First-principles data

[r²SCAN+rVV10] Y-doped monoclinic ZrO2 (P21/c) with Y on 6.25% of cation sites and charge-compensating vacancies on 1.56% of O sites, Zr30Y2O63 SQS supercell, one configuration, matched to the polar phase's (111) plane at +2% biaxial strain, own lowest-energy orientation: average Born effective charge of Y = 3.95 e, average Born effective charge of Zr = 5.28 e, average Born effective charge of O = -2.64 e